Simulation summary

Nb5Ga4 (space group P63/mcm) | DFT (LDA) | formation energy per atom -0.40 eV atom⁻¹
Gd7LuMo12O48 (space group Cm) | DFT-r2SCAN | formation energy per atom -2.69 eV atom⁻¹
Mo3GaIn17O36 (space group P1) | DFT-HSE06 | formation energy per atom -1.66 eV atom⁻¹
Cu3Y7Te12 (space group P1) | r2SCAN+rVV10 | formation energy per atom -1.34 eV atom⁻¹
NbCr11Si24 (space group F222) | r2SCANh | formation energy per atom -0.14 eV atom⁻¹
Th5GeSe4 (space group I4/m) | DFT-r2SCAN | formation energy per atom -1.60 eV atom⁻¹
AlBe2AgTe4 (space group I-4) | r2SCAN+rVV10 | formation energy per atom -0.40 eV atom⁻¹
Ir2NdGe2 (space group P4/nmm) | DFT-r2SCAN | formation energy per atom -0.85 eV atom⁻¹
Hg7ZrAs16 (space group C2) | r2SCAN+rVV10 | formation energy per atom 0.06 eV atom⁻¹
Sn2Sb2Te4S (space group P-3m1) | r2SCAN+rVV10 | formation energy per atom -0.22 eV atom⁻¹
CsSnSbTe3 (space group P21/m) | r2SCAN+rVV10 | formation energy per atom -0.53 eV atom⁻¹
Ga3Au2Y3 (space group Cmcm) | DFT-r2SCAN | formation energy per atom -0.86 eV atom⁻¹
La2FeAlO6 (space group R-3) | r2SCAN+U | formation energy per atom -3.26 eV atom⁻¹
BeZnTe2 (space group I-42d) | DFT-r2SCAN | formation energy per atom -0.51 eV atom⁻¹
Cs2LiSbBr6 (space group Fm-3m) | r2SCAN+rVV10 | formation energy per atom -1.49 eV atom⁻¹
BeFe2 (space group I4/mcm) | DFT-r2SCAN | formation energy per atom -0.06 eV atom⁻¹
MoTi4C5 (space group P63/mmc) | DFT-r2SCAN | formation energy per atom -0.85 eV atom⁻¹
LiPa3O8 (space group Pm-3m) | DFT-HSE06 | formation energy per atom -3.60 eV atom⁻¹
Ti2Ni3Li5O10 (space group P-1) | r2SCAN+U | formation energy per atom -2.26 eV atom⁻¹
Nd8P4S3 (space group C2/m) | r2SCAN+rVV10 | formation energy per atom -1.94 eV atom⁻¹
Zr5SnSb3 (space group P63/mcm) | DFT-r2SCAN | formation energy per atom -0.76 eV atom⁻¹
V2TaC (space group Cm) | DFT-r2SCAN | formation energy per atom -0.31 eV atom⁻¹
skutterudite-type NiSb3 | DFT-r2SCAN | formation energy per atom -0.13 eV atom⁻¹
Mg2BN2Cl (space group C2/c) | DFT-r2SCAN | formation energy per atom -1.40 eV atom⁻¹
SnTa5 (space group Cmmm) | DFT-r2SCAN | formation energy per atom -0.05 eV atom⁻¹
FeBe26Se27 (space group F-43m) | DFT-r2SCAN | formation energy per atom -0.91 eV atom⁻¹
Zr36Ge17BiN18 (space group P-6m2) | DFT-r2SCAN | formation energy per atom -1.26 eV atom⁻¹
MnZr5 (space group Cmmm) | DFT-r2SCAN | formation energy per atom 0.07 eV atom⁻¹
Pt4NdNa (space group F-43m) | r2SCAN+rVV10 | formation energy per atom -0.88 eV atom⁻¹
Y6SbS4 (space group Cmcm) | DFT-r2SCAN | formation energy per atom -1.91 eV atom⁻¹
AuMg3 (space group P63cm) | DFT-r2SCAN | formation energy per atom -0.44 eV atom⁻¹
Sc2SbP (space group R-3m) | DFT-r2SCAN | formation energy per atom -1.37 eV atom⁻¹